{"formula": "ordered NiSi0.75Ge0.25", "sg": "Pm", "xc": "DFT-PBE", "remark": "doubtful: the k-mesh, or the interpolation on it, may be too coarse", "electronic density of states near the Fermi level (within about 0.2 eV) [states/eV per atom]": 0.269}
{"formula": "V2NbTiTa2C4", "sg": "Pm", "xc": "DFT-PBE", "ΔE_f [eV per atom]": -0.6}
{"formula": "Ta2S5", "sg": "Pmm2", "xc": "DFT-PBE", "cell volume per atom [A^3/atom]": 23}
{"formula": "SnSTe", "sg": "F-43m", "xc": "CHGNet 0.3.0 (machine-learned potential)", "second-order elastic constant C11 [GPa]": 2.47, "second-order elastic constant C12 [GPa]": 4.58, "second-order elastic constant C44 [GPa]": -0.31}
{"formula": "PbSnBa2O6", "sg": "I4/mmm", "xc": "hybrid DFT (HSE06)", "computed electronic band gap [eV]": 0.7}
{"formula": "Zn2SiO4", "sg": "I-42d", "case": "+1.2% uniaxial strain along [001]", "xc": "DFT-PBEsol", "⟨ε_⊥⟩ [%]": -0.500}
{"formula": "ordered Hf0.75Zr0.25O2", "sg": "Cmmm", "case": "10 GPa", "xc": "DFT-PBEsol", "cell volume per atom [A^3/atom]": 10}
{"formula": "Al2ScLaO6", "sg": "R32", "xc": "DFT-PBE", "ΔE_f [eV per atom]": -3.2}
{"formula": "MoWN", "sg": "P2/m", "case": "sheared by +4.5% between the [010] and [100] axes", "xc": "DFT-PBE", "electronic density of states near the Fermi level (within about 0.2 eV) [states/eV per atom]": 0.586, "total energy per atom referenced to zero strain [meV atom⁻¹]": 7.675, "shear component of the stress tensor [GPa]": 4.602}
{"formula": "3R-WS2", "sg": "R3m", "case": "+1.6% uniaxial strain along [11-20]", "xc": "PBE+D3(BJ)", "a-axis lattice constant [Å]": 3.162, "lattice parameter c [Å]": 18.05, "ρ_calc [g/cm³]": 7.831, "average nearest-neighbor distance ⟨d_NN⟩ [Å]": 2.403, "minimum first-shell distance around W [Å]": 2.403, "longest W–neighbour distance in the first coordination sphere [Å]": 2.416, "expt.": "unstrained WS2 (3R, R3m): a = 3.16, c = 18.45 Å, density = 7.73 g/cm³"}
{"formula": "ordered Si2.5Ge0.5C2", "sg": "P3m1", "xc": "MACE-MPA-0 (machine-learned potential)", "ΔE_f [eV per atom]": 0.0}
{"formula": "W", "sg": "P63/mmc", "xc": "LDA+SOC", "electronic density of states near the Fermi level (within about 0.2 eV) [states/eV per atom]": 0.967}